{"formula": "Mg8SbTe6I", "sg": "Pmn21, no. 31", "xc": "HSE06 hybrid DFT", "calculated energy band gap [eV]": 2.82}
{"formula": "RbCd18Zn17Se35Cl", "sg": "Pm, no. 6", "xc": "HSEsol", "calculated energy band gap [eV]": 1.65}
{"formula": "Ni7Ga2O10", "sg": "P-1, no. 2", "xc": "HSE06 hybrid DFT", "calculated energy band gap [eV]": 3.91}
{"formula": "TiCoSb", "sg": "Pnma, no. 62", "xc": "r2SCAN meta-GGA", "calculated energy band gap [eV]": 0.00}
{"formula": "In2BP3O12", "sg": "P63/m", "xc": "evGW0", "calculated energy band gap [eV]": 7.85}
{"formula": "CsPrO2", "sg": "P63/mmc, no. 194", "xc": "HSE06 hybrid DFT", "remark": "4f levels left out", "calculated energy band gap [eV]": 4.26}
{"formula": "CuTe", "sg": "P63mc, no. 186", "xc": "HSE06 hybrid DFT", "calculated energy band gap [eV]": 0.00}
{"formula": "Si2AsPCl2", "sg": "P3, no. 143", "xc": "HSE06 hybrid DFT", "calculated energy band gap [eV]": 3.46}
{"formula": "Be3TeSe2", "sg": "Imm2, no. 44", "xc": "HSE06 hybrid DFT", "calculated energy band gap [eV]": 2.75}
{"formula": "Ca3CdS4", "sg": "Pm-3m, no. 221", "xc": "HSE06 hybrid DFT", "calculated energy band gap [eV]": 1.18}
{"formula": "AgScInO3(OH)", "sg": "P21/m, no. 11", "xc": "DD-RSH-CAM with spin-orbit coupling", "calculated energy band gap [eV]": 4.14}
{"formula": "TlIn7Te8Se4", "sg": "P1, no. 1", "xc": "HSE06 hybrid DFT", "calculated energy band gap [eV]": 1.27}